Calculated properties

According to r²SCAN, Sr3InGa (C2/m) has an electric field gradient (EFG) V_zz at indium nuclei of -10.5 ×10²¹ V/m², an asymmetry parameter of the electric field gradient at In of 0.69, a magnitude of the In quadrupole coupling constant of 196 MHz, a highest-frequency In NQR line of 31.4 MHz, an electric field gradient (EFG) V_zz at gallium nuclei of -1.73 ×10²¹ V/m² and an asymmetry parameter of the electric field gradient at Ga of 0.42.
At the r²SCAN level, Ni2P2Zr (P-3m1, No. 164) shows a magnitude of the Ni quadrupole coupling constant of 12.9 MHz, a highest-frequency Ni NQR line of 6.43 MHz and an electric field gradient (EFG) V_zz at phosphorus nuclei of -0.01 ×10²¹ V/m².
At the r²SCAN level, P4Sc3Ti (Cmmm, No. 65) shows a mean Sc Bader volume of 10.4 Å3, a mean Ti Bader volume of 10.1 Å3 and a mean P Bader volume of 25.4 Å3.
According to r²SCAN, PtSiZr (Pnma, No. 62) has a Zr 4d contribution to N(E_F) in states per eV per Zr atom of 0.16, a Pt 5d contribution to N(E_F) in states per eV per Pt atom of 0.051 and a Si 3p contribution to N(E_F) in states per eV per Si atom of 0.031.
According to r²SCAN, EuGePd2 (Pnma, No. 62) has an electronic density of states at the Fermi level N(E_F) of 0.92 per eV per atom.
According to r2SCAN+rVV10, Br2CuGaI2 (C2, No. 5) has an electric field gradient (EFG) V_zz at bromine nuclei of 34.4 ×10²¹ V/m², an asymmetry parameter of the electric field gradient at Br of 0.60, a magnitude of the Br quadrupole coupling constant of 257 MHz and a highest-frequency Br NQR line of 136 MHz.
According to r2SCAN+U, FeCrIrO6 (P-31c) has an electric field gradient (EFG) V_zz at oxygen nuclei of 6.28 ×10²¹ V/m², an asymmetry parameter of the electric field gradient at O of 0.93, a magnitude of the O quadrupole coupling constant of 3.89 MHz and a highest-frequency O NQR line of 1.04 MHz.
According to r²SCAN, NiSiTh (I4_1md, No. 109) has a Th 6d orbital occupancy per atom of 2.9, an occupied Th 6d band center relative to the Fermi level of -2.51 eV, a Th 5f orbital occupancy per atom of 0.5, an occupied Th 5f band center relative to the Fermi level of -1.65 eV, a Ni 3d orbital occupancy per atom of 8.8 and an occupied Ni 3d band center relative to the Fermi level of -2.12 eV.
At the r²SCAN level, Sc6Ni2As (Immm) shows an average Bader charge of Sc of 1.12 e, an average Bader charge of Ni of -2.28 e and an average Bader charge of As of -2.17 e.
According to r2SCAN+rVV10, Br3Cs3I6Sb2 (P-3m1, No. 164) has an electric field gradient (EFG) V_zz at antimony nuclei of -3.50 ×10²¹ V/m², an asymmetry parameter of the electric field gradient at Sb of 0.00, a magnitude of the Sb quadrupole coupling constant of 46.0 MHz, a highest-frequency Sb NQR line of 13.8 MHz, an electric field gradient (EFG) V_zz at iodine nuclei of 51.2 ×10²¹ V/m² and an asymmetry parameter of the electric field gradient at I of 0.01.
According to r2SCAN+rVV10, Se3SnZr (C2/m, No. 12) has an atomic volume of 29.0 Å3/atom.
According to r²SCAN, Al3Au4InY2 (P-4m2, No. 115) has an electronic density of states N(E_F) with SO coupling of 0.45 per eV per atom.
At the r²SCAN level, RuGe2 (C2/m) shows an elastic constant C44 of 101 GPa, an elastic constant C55 of 123 GPa, an elastic constant C66 of 83.4 GPa, an elastic constant C15 of -10.6 GPa, an elastic constant C25 of -22.8 GPa and an elastic constant C35 of -11.6 GPa.
According to r²SCAN, Sr2Au4In3 (Cmce) has an electronic density of states N(E_F) with SO coupling of 0.37 per eV per atom.
According to r²SCAN, Ni5GaSi (P4/mmm) has a G-modulus of 72.2 GPa, a tensile modulus of 193 GPa, a Poisson ratio (ν) of 0.34, a calculated density of 8.06 g/cc, a bulk modulus of 197 GPa and a Ranganathan–Ostoja-Starzewski anisotropy index of 1.8.
At the r²SCAN level, Au2IrLa4Rh (P2/m, No. 10) shows an E_f of -0.84 eV per atom.